Simulation summary

formula & case & theory & remark & E$_{CBM}$ - E(2+/0) [eV] & thermodynamic transition level ε(+2/0) measured downwards from the CBM, after any downhill hop in each charge state [eV] & +2/0 charge transition level below the conduction-band edge, without any site change between charge states [eV] \\
\hline
oxygen vacancy in amorphous InGaZnO$_{4}$ & site mean & DD-PBE0 & a learned potential made the glass; not checked against measurements; some of its traps are shallow in r2SCAN, and may ionise in a larger cell & 0.27 & 0.15 & 0.41 \\